Task: estimate the r2SCAN meta-GGA result for an O atom (bonded to 3 In and 1 Ga; 3.05 Å from the defect) at interstitial H (charge +1; as a hydroxyl; nearest metals In at 2.5 Å, In at 2.5 Å, In at 2.7 Å, Ga at 2.7 Å and Ga at 2.7 Å) in non-crystalline In-Ga oxide of metal composition In:Ga = 1:2 (remark: such values missed their lab check; a learned potential made the glass).
Answer: ¹⁷O quadrupolar coupling constant C_Q -2.44 MHz and asymmetry η_Q of the quadrupole coupling tensor 0.67

Q: What does HSE06 on r2SCAN geometries give for an O atom (bonded to 4 In at 2.10 to 2.64 Å) in amorphous InGaZnO_x (In/Ga/Zn molar ratio 3/2/1) (no defects, quench #8) (remark: such values missed their lab check; a learned potential made the glass)?
A: The ¹⁷O quadrupolar coupling constant C_Q is 3.33 MHz.

Q: What does r2SCAN meta-GGA give for an O atom (bonded to 2 Ga; to 2 Ga and 1 Zn without the defect; 1.60 Å from the defect) at interstitial H (charge +1; as a hydroxyl; nearest metals Ga at 2.3 Å, Ga at 2.5 Å, Ga at 2.5 Å, Ga at 2.7 Å and Zn at 2.8 Å) in amorphous Ga-Zn oxide (Ga:Zn = 2:1) (remark: such values missed their lab check; a learned potential made the glass; includes a lasting rearrangement of the glass; the sign means little, as η is near 1)?
A: The ¹⁷O quadrupolar coupling constant C_Q is 3.70 MHz and the asymmetry η_Q of the quadrupole coupling tensor is 0.94.

Q: What does r2SCAN meta-GGA give for an O atom (bonded to 4 Zn; 3.11 Å from the defect) at interstitial H (charge -1; as a hydroxyl; nearest metals Zn at 2.5 Å, Zn at 2.5 Å, Zn at 2.6 Å, Zn at 2.7 Å and In at 2.9 Å) in non-crystalline In-Zn oxide of metal composition In:Zn = 1:5 (remark: such values missed their lab check; a learned potential made the glass; it may ionize in a larger cell; metals trap two of the electrons, and in HSE06 such forms are almost never as stable as charge +1; includes a lasting rearrangement of the glass)?
A: The ¹⁷O quadrupolar coupling constant C_Q is 2.82 MHz and the asymmetry η_Q of the quadrupole coupling tensor is 0.45.

Q: What does HSE06 on r2SCAN geometries give for an O atom (bonded to 4 In; 3.97 Å from the defect) at an O vacancy holding two H (charge 0; as two H on metals; the missing O was bonded to 2 In and 2 Zn; nearest metals Zn at 2.1 Å, In at 2.3 Å, In at 2.5 Å, In at 3.0 Å and Zn at 3.3 Å) in non-crystalline In-Zn oxide of metal composition In:Zn = 2:1 (remark: such values missed their lab check; a learned potential made the glass; includes a lasting rearrangement of the glass)?
A: The ¹⁷O quadrupolar coupling constant C_Q is 1.96 MHz.

Q: What does LAK on r2SCAN geometries give for an O atom (bonded to 2 In and 2 Ga; to 2 In and 1 Ga without the defect; 3.44 Å from the defect) at an O vacancy with one H 3.3 Å away (charge -1; as H on metal; the missing O was bonded to 1 In and 2 Ga; the metals nearest to the vacant site are In at 1.5 Å, Ga at 1.7 Å, Ga at 2.7 Å, Ga at 3.5 Å and In at 3.7 Å) in non-crystalline In-Ga oxide of metal composition In:Ga = 1:1 (remark: such values missed their lab check; a learned potential made the glass; metals trap two of the electrons, and in HSE06 such forms are almost never as stable as charge +1)?
A: The ¹⁷O quadrupolar coupling constant C_Q is -2.13 MHz.

Task: estimate the LAK on r2SCAN geometries result for an O atom (bonded to 3 Ga; 3.63 Å from the defect) at interstitial H (charge +1; as a hydroxyl; nearest metals Ga at 2.4 Å, Zn at 2.6 Å, Zn at 2.6 Å, Ga at 2.6 Å and Zn at 2.7 Å) in non-crystalline Ga-Zn oxide of metal composition Ga:Zn = 1:1 (remark: such values missed their lab check; a learned potential made the glass).
Answer: ¹⁷O quadrupolar coupling constant C_Q 6.03 MHz

Task: estimate the r2SCAN meta-GGA result for an O atom (bonded to 2 In and 2 Zn at 1.95 to 2.32 Å) in non-crystalline In-Zn oxide of metal composition In:Zn = 1:3 (no defects, quench #5) (remark: such values missed their lab check; a learned potential made the glass).
Answer: ¹⁷O quadrupolar coupling constant C_Q 2.69 MHz and asymmetry η_Q of the quadrupole coupling tensor 0.77